* ordered Sc0.75In0.25N [P4/mmm], ε_[001] = +1.5%, uniaxial: r²SCAN mean transverse strain -0.356 %
* 4H-carborundum, ε_[11-20] = +1.6%, uniaxial: r²SCAN mean transverse strain -0.216 %
* Ti2InC MAX phase, ε_[0001] = -1.5%, uniaxial: r²SCAN mean transverse strain 0.240 %
* TiMoS4 [R3m], ε_[1-100] = -2.4%, uniaxial: r2SCAN+D3(BJ) mean transverse strain 0.575 %
* CaCo2Si2 [I4/mmm], ε_[110] = +1%, uniaxial: r²SCAN mean transverse strain -0.218 %
* GeS2 (germanium disulphide) [I-42d], ε_[110] = -2.4%, uniaxial: r²SCAN mean transverse strain 0.574 %
* In2P2S2Te5Se [P1], -0.5% uniaxial strain along [010]: r²SCAN mean transverse strain 0.157 %
* AgAlSe2 (silver aluminium diselenide) [P3m1], ε_[1-100] = -0.75%, uniaxial: HSE mean transverse strain 0.203 %
* chalcopyrite AgGaS2 [I-42d], -1.2% uniaxial strain along [110]: HSE mean transverse strain 0.419 %
* β-elemental tin [I41/amd], ε_[110] = -3%, uniaxial: r²SCAN mean transverse strain 0.843 %
* SiO2 (silicon(IV) oxide) [P6322], ε_[0001] = +0.8%, uniaxial: HSE mean transverse strain -0.294 %
* PdCu4 [I4/m], ε_[001] = +0.75%, uniaxial: r²SCAN mean transverse strain -0.313 %